DFT results

At the DFT (r2SCAN) level, YHfN2 (#166) shows a G-modulus of 158 GPa and an E-modulus of 382 GPa.